Calculated properties

the reaction HCOOH* → COOH* + H* on Ru(0001) precovered with 11.8 F per nm², 1.02 nm² cell by harmonic transition-state theory on rev-vdW-DF2 (remark: this method missed its lab check on clean surfaces' barriers; any barrier to entering the layer is left out) => base-10 logarithm of the reaction probability per incident gas molecule at 300 °C, if not blocked by the layer -6.2
the reaction WOF4* → WOF3* + F* on Si-terminated tetragonal WSi2(112) precovered with 6.4 Cl per nm², 1.24 nm² cell by harmonic transition-state theory on r2SCAN+rVV10//rev-vdW-DF2 (remark: the same calculation in rev-vdW-DF2 missed its lab check on clean surfaces' barriers; the layer has a lower arrangement that the search missed; the surface itself rearranges; may include a further rebuilding of the surface; may be too fast, as any rise to the separated fragments isn't counted) => base-10 logarithm of the reaction probability per incident gas molecule at 300 °C, if not blocked by the layer -6.2
NH3(ads) → NH2(ads) + H(ads) on acetylacetonate-covered Ir(211) (1.6 ligands/nm²), 1.82 nm² cell, acac: acetylacetonate by harmonic transition-state theory on r2SCAN+rVV10//rev-vdW-DF2 (remark: the same calculation in rev-vdW-DF2 missed its lab check on clean surfaces' barriers; the layer has a lower arrangement that the search missed; counts from the reactant's rearranged layer; the search may have missed a lower arrangement of the layer; any barrier to entering the layer is left out) => base-10 logarithm of the reaction probability per incident gas molecule at 300 °C, if not blocked by the layer 0.0
the reaction Mo(PhEt)2* → Mo(PhEt)* + PhEt* on Mo(321) precovered with 7.8 H per nm², 1.67 nm² cell, PhEt: ethylbenzene by harmonic transition-state theory on RPBE//rev-vdW-DF2 (remark: any barrier to entering the layer is left out; DFT didn't follow the whole path; may be too fast, as any rise to the separated fragments isn't counted) => base-10 logarithm of the reaction probability per incident gas molecule at 300 °C, if not blocked by the layer 0.0